DFT results

PET-MAD-S 1.6 (machine-learned potential) predicts that BCu2GaSe4 in I-4 has a Voigt–Reuss–Hill shear modulus of 36.63 GPa, a VRH-averaged elastic modulus E of 94.20 GPa, a C11 of 105.6 GPa, a C12 of 57.10 GPa, a C13 of 57.86 GPa and a C33 of 103.2 GPa.

DFT (PBEsol) predicts that FrKCl2 in R-3m has a Voigt–Reuss–Hill shear modulus of 7.60 GPa, a VRH-averaged elastic modulus E of 19.61 GPa, a C11 of 23.98 GPa, a C12 of 8.91 GPa and a C13 of 12.79 GPa.

PET-MAD-S 1.6 (machine-learned potential) gives CaCu2Zn2 in I4/mmm a Voigt–Reuss–Hill shear modulus of 20.30 GPa, a VRH-averaged elastic modulus E of 55.68 GPa, a C11 of 92.81 GPa, a C12 of 52.54 GPa, a C13 of 67.48 GPa and a C33 of 90.75 GPa.

AM05 predicts that HNaTe in P21/m has a Voigt–Reuss–Hill shear modulus of 5.93 GPa, a VRH-averaged elastic modulus E of 15.64 GPa, a VRH Poisson's ratio of 0.319, an aggregate compressional wave velocity V_P of 2.534 km s⁻¹ and a transverse elastic wave velocity in the polycrystal of 1.305 km s⁻¹.

PET-OMat-S (machine-learned potential) gives In3Sn in I4/mmm a Voigt–Reuss–Hill shear modulus of 4.78 GPa, a VRH-averaged elastic modulus E of 13.75 GPa, a C11 of 39.93 GPa, a C12 of 37.73 GPa, a C13 of 36.19 GPa and a C33 of 42.24 GPa.

PET-OMat-S (machine-learned potential) gives AlHfNiRu in F-43m a Voigt–Reuss–Hill shear modulus of 45.32 GPa, a VRH-averaged elastic modulus E of 125.1 GPa, a C11 of 199.8 GPa, a C12 of 161.6 GPa, a C44 of 79.71 GPa and a VRH Poisson's ratio of 0.380.

PET-OMat-S (machine-learned potential) gives BeCd4SeTe4 in R3m a Voigt–Reuss–Hill shear modulus of 15.04 GPa, a VRH-averaged elastic modulus E of 39.98 GPa, a C11 of 58.80 GPa, a C12 of 27.60 GPa, a C13 of 26.34 GPa and a C33 of 75.11 GPa.

MACE-MPA-0 (machine-learned potential) gives ClHORb2 in P21/m a Voigt–Reuss–Hill shear modulus of 7.75 GPa, a VRH-averaged elastic modulus E of 19.77 GPa, a VRH Poisson's ratio of 0.276, an aggregate compressional wave velocity V_P of 2.935 km s⁻¹, a transverse elastic wave velocity in the polycrystal of 1.633 km s⁻¹ and a Debye temperature from elastic constants of 183.9 K.

MACE-MPA-0 (machine-learned potential) gives Ca4Ge3Mg4Sn in I4mm a Voigt–Reuss–Hill shear modulus of 29.35 GPa, a VRH-averaged elastic modulus E of 71.93 GPa, a maximum zone-centre phonon frequency ω_max of the modelled cell of 279.1 cm^-1, a ΔE_mix vs. P4/nmm CaMgSn and P4/nmm CaMgGe of 10.62 meV per atom, a VRH Poisson's ratio of 0.225 and an aggregate compressional wave velocity V_P of 4.986 km s⁻¹.

SevenNet-l3i5 (machine-learned potential) predicts that B2InN3 in P3m1 has a Voigt–Reuss–Hill shear modulus of 70.87 GPa, a VRH-averaged elastic modulus E of 189.6 GPa, a C11 of 234.5 GPa, a C12 of 122.0 GPa, a C13 of 143.9 GPa and a C33 of 639.1 GPa.

DFT (PBEsol) gives Ag2GeSTe2 in Cmc21 a Voigt–Reuss–Hill shear modulus of 13.67 GPa, a VRH-averaged elastic modulus E of 37.65 GPa, a VRH Poisson's ratio of 0.377, an aggregate compressional wave velocity V_P of 3.419 km s⁻¹, a transverse elastic wave velocity in the polycrystal of 1.521 km s⁻¹ and a Debye temperature from elastic constants of 170.4 K.

DFT (PBEsol) predicts that TiZn2 in P-62m has a Voigt–Reuss–Hill shear modulus of 70.03 GPa, a VRH-averaged elastic modulus E of 175.9 GPa, a C11 of 209.6 GPa, a C12 of 61.40 GPa, a C13 of 96.94 GPa and a C33 of 152.3 GPa.

PET-OMat-S (machine-learned potential) predicts that AcK2S4Sb in P2/m has a Voigt–Reuss–Hill shear modulus of 21.03 GPa, a VRH-averaged elastic modulus E of 52.82 GPa, a VRH Poisson's ratio of 0.256, an aggregate compressional wave velocity V_P of 4.025 km s⁻¹, a transverse elastic wave velocity in the polycrystal of 2.306 km s⁻¹ and a Debye temperature from elastic constants of 247.9 K.

PET-OMat-S (machine-learned potential) predicts that Au2VZr5 in P-4m2 (remark: not the ground state) has a Voigt–Reuss–Hill shear modulus of 54.68 GPa, a VRH-averaged elastic modulus E of 141.4 GPa, a maximum zone-centre phonon frequency ω_max of the modelled cell of 240.6 cm^-1, a ΔE_mix vs. Pm-3n V3Au and Pm-3n Zr3Au of 40.23 meV per atom, a VRH Poisson's ratio of 0.293 and an aggregate compressional wave velocity V_P of 4.480 km s⁻¹.

bond-order (force field) predicts that Cd6SeTe5 in Cm has a Voigt–Reuss–Hill shear modulus of 16.98 GPa, a VRH-averaged elastic modulus E of 44.49 GPa, a maximum zone-centre phonon frequency ω_max of the modelled cell of 203.8 cm^-1, a ΔE_mix vs. R3m CdSe and R3m CdTe of 7.931 meV per atom, a VRH Poisson's ratio of 0.310 and an aggregate compressional wave velocity V_P of 3.248 km s⁻¹.

DFT (PBEsol) gives MgNb2Ru3 in P4/mmm a Voigt–Reuss–Hill shear modulus of 93.02 GPa, a VRH-averaged elastic modulus E of 238.7 GPa, a C11 of 338.2 GPa, a C12 of 154.7 GPa, a C13 of 102.2 GPa and a C33 of 276.1 GPa.

DFT (r2SCAN) gives BeBrI3Na2 in Cm a Voigt–Reuss–Hill shear modulus of 4.89 GPa, a VRH-averaged elastic modulus E of 12.54 GPa, a VRH Poisson's ratio of 0.282, an aggregate compressional wave velocity V_P of 2.162 km s⁻¹ and a transverse elastic wave velocity in the polycrystal of 1.192 km s⁻¹.

SevenNet-0 (machine-learned potential) gives Ge3Mg4Mn4Si in I4mm a Voigt–Reuss–Hill shear modulus of 20.02 GPa, a VRH-averaged elastic modulus E of 53.40 GPa, a maximum zone-centre phonon frequency ω_max of the modelled cell of 304.0 cm^-1, a ΔE_mix vs. P4/nmm MgMnSi and P4/nmm MgMnGe of 2.853 meV per atom, a VRH Poisson's ratio of 0.334 and an aggregate compressional wave velocity V_P of 4.043 km s⁻¹.

DFT (PBEsol) predicts that MgMnO2Se2Sr2 in Cm has a Voigt–Reuss–Hill shear modulus of 27.24 GPa, a VRH-averaged elastic modulus E of 70.78 GPa, a maximum zone-centre phonon frequency ω_max of the modelled cell of 631.8 cm^-1, a maximum local spin moment of 3.578 μB, a VRH Poisson's ratio of 0.299 and an aggregate compressional wave velocity V_P of 4.629 km s⁻¹.

PET-OMat-S (machine-learned potential) gives AgAlSc in Amm2 a Voigt–Reuss–Hill shear modulus of 43.72 GPa, a VRH-averaged elastic modulus E of 111.1 GPa, a maximum zone-centre phonon frequency ω_max of the modelled cell of 286.2 cm^-1, a VRH Poisson's ratio of 0.271, an aggregate compressional wave velocity V_P of 5.160 km s⁻¹ and a transverse elastic wave velocity in the polycrystal of 2.892 km s⁻¹.

PET-MAD-S 1.6 (machine-learned potential) gives CdCu6Si in P-6m2 a Voigt–Reuss–Hill shear modulus of 48.10 GPa, a VRH-averaged elastic modulus E of 128.3 GPa, a C11 of 186.3 GPa, a C12 of 99.46 GPa, a C13 of 91.15 GPa and a C33 of 226.7 GPa.

DFT (PBEsol) predicts that As3Ga2In4P3 in Pmm2 has a Voigt–Reuss–Hill shear modulus of 33.35 GPa, a VRH-averaged elastic modulus E of 85.36 GPa, a VRH Poisson's ratio of 0.280, a Vickers hardness H_V from an empirical formula of 5.036 GPa and an aggregate compressional wave velocity V_P of 4.625 km s⁻¹.

PET-MAD-S 1.6 (machine-learned potential) predicts that CGe2Pb2Sn3 in R3m has a Voigt–Reuss–Hill shear modulus of 15.14 GPa, a VRH-averaged elastic modulus E of 40.77 GPa, a C11 of 64.46 GPa, a C12 of 32.49 GPa, a C13 of 30.94 GPa and a C33 of 84.58 GPa.

PET-MAD-S 1.6 (machine-learned potential) gives Ga4InP4Sb in R3m a Voigt–Reuss–Hill shear modulus of 38.35 GPa, a VRH-averaged elastic modulus E of 96.89 GPa, a C11 of 124.9 GPa, a C12 of 41.61 GPa, a C13 of 34.37 GPa and a C33 of 143.7 GPa.